{"compound": "Hf4Zr3Ti3Rh2", "space_group": "R-3m, #166", "system": "(1+1) SL", "method": "DFT-r2SCAN", "density [g cm⁻³]": 9.478, "average distance from each atom to its closest neighbor [angstrom]": 2.729, "a [angstrom]": 5.730, "lattice parameter c [angstrom]": 24.71, "average nearest-neighbor distance around Ti (CN = 12) [angstrom]": 2.951, "average nearest-neighbor distance around Zr (CN = 12) [angstrom]": 3.030}
{"compound": "Ta2Nb5V5", "space_group": "P2/c, #13", "system": "(2+2) SL", "method": "DFT-r2SCAN", "density [g cm⁻³]": 9.281, "average distance from each atom to its closest neighbor [angstrom]": 2.626, "a [angstrom]": 5.529, "cell length b [angstrom]": 8.949, "lattice parameter c [angstrom]": 7.819, "conventional unit cell angle β [degrees]": 90.76}
{"compound": "WMoAsPBr2", "space_group": "P3m1", "system": "2 + 2 superlattice", "method": "r2SCAN+D3(BJ)", "density [g cm⁻³]": 7.642, "average distance from each atom to its closest neighbor [angstrom]": 2.529, "a [angstrom]": 3.254, "lattice parameter c [angstrom]": 25.86, "average nearest-neighbor distance around As (CN = 3) [angstrom]": 2.542, "average nearest-neighbor distance around P (CN = 3) [angstrom]": 2.448}
{"compound": "MnCrB4", "space_group": "P6/mmm, #191", "system": "(2+2) SL", "method": "DFT-PBEsol", "density [g cm⁻³]": 5.637, "average distance from each atom to its closest neighbor [angstrom]": 1.886, "a [angstrom]": 2.960, "lattice parameter c [angstrom]": 11.66, "average nearest-neighbor distance around Cr (CN = 12) [angstrom]": 2.256, "average nearest-neighbor distance around Mn (CN = 12) [angstrom]": 2.237}
{"compound": "PtAuAg2", "space_group": "P-3m1", "system": "3 + 3 superlattice", "method": "DFT-r2SCAN", "density [g cm⁻³]": 15.12, "average distance from each atom to its closest neighbor [angstrom]": 2.847, "a [angstrom]": 2.847, "lattice parameter c [angstrom]": 28.54, "average nearest-neighbor distance around Au (CN = 12) [angstrom]": 2.886, "average nearest-neighbor distance around Pt (CN = 12) [angstrom]": 2.852}
{"compound": "CoIr2PdSi2Ge2", "space_group": "Pm", "system": "1 + 1 superlattice", "method": "DFT-r2SCAN", "density [g cm⁻³]": 10.81, "average distance from each atom to its closest neighbor [angstrom]": 2.359, "a [angstrom]": 5.468, "cell length b [angstrom]": 3.395, "lattice parameter c [angstrom]": 6.217, "conventional unit cell angle β [degrees]": 90.14}
{"compound": "Sr2LiCuP2", "space_group": "Pmm2, #25", "system": "(2+2) SL", "method": "DFT-r2SCAN", "density [g cm⁻³]": 3.947, "average distance from each atom to its closest neighbor [angstrom]": 2.655, "a [angstrom]": 4.167, "cell length b [angstrom]": 4.286, "lattice parameter c [angstrom]": 14.49, "average nearest-neighbor distance around Cu (CN = 3) [angstrom]": 2.380}
{"compound": "ScTiAu2", "space_group": "Pmm2, #25", "system": "(1+1) SL", "method": "DFT-PBEsol", "density [g cm⁻³]": 11.52, "average distance from each atom to its closest neighbor [angstrom]": 2.807, "a [angstrom]": 3.077, "cell length b [angstrom]": 4.642, "lattice parameter c [angstrom]": 4.912, "average nearest-neighbor distance around Ti (CN = 12) [angstrom]": 2.938}
{"compound": "LaAlSe2", "space_group": "Pm, #6", "method": "DFT-r2SCAN", "density [g cm⁻³]": 5.393, "average distance from each atom to its closest neighbor [angstrom]": 2.636, "a [angstrom]": 4.286, "cell length b [angstrom]": 4.162, "lattice parameter c [angstrom]": 5.936, "conventional unit cell angle β [degrees]": 109.7}
{"compound": "Cd2ZnHgS4", "space_group": "Pc, #7", "system": "(2+2) SL", "method": "DFT-r2SCAN", "density [g cm⁻³]": 5.357, "average distance from each atom to its closest neighbor [angstrom]": 2.439, "a [angstrom]": 7.060, "cell length b [angstrom]": 8.176, "lattice parameter c [angstrom]": 7.042, "conventional unit cell angle β [degrees]": 109.3}
{"compound": "YPtSiGe", "space_group": "Amm2, #38", "system": "(1+1) SL", "method": "DFT-r2SCAN", "density [g cm⁻³]": 8.490, "average distance from each atom to its closest neighbor [angstrom]": 2.594, "a [angstrom]": 4.244, "cell length b [angstrom]": 4.140, "lattice parameter c [angstrom]": 17.13, "average nearest-neighbor distance around Si (CN = 3) [angstrom]": 2.433}
{"compound": "BiInAsP", "space_group": "R3m, #160", "system": "(4+4) SL", "method": "DFT-PBEsol", "density [g cm⁻³]": 7.633, "average distance from each atom to its closest neighbor [angstrom]": 2.799, "a [angstrom]": 3.913, "lattice parameter c [angstrom]": 84.59, "average nearest-neighbor distance around As (CN = 6) [angstrom]": 2.909, "average nearest-neighbor distance around P (CN = 6) [angstrom]": 2.829}